Simulation summary

At the r²SCAN+rVV10 level, Ca4As2S (space group I-42d, #122) (remark: no self-trapped carrier was found) shows an energy gain upon hole self-trapping of 0.00 eV.
At the r2SCAN level, Ag2CdSiSe2S2 (space group C2, #5) shows a calculated bandgap of 1.10 eV.
According to the study of a defect (r²SCAN, along one configuration coordinate), the B_C defect in Hf(CN2)2 (hafnium carbodiimide) (space group Pbcn, #60) has a Huang–Rhys parameter S of the defect center of 7.7 and a RT width of the acceptor PL band of 0.625 eV.
At the r2SCAN level, PtCu3 (space group Pm-3m) shows an elastic shear modulus of 62 GPa and an E-modulus of 167 GPa.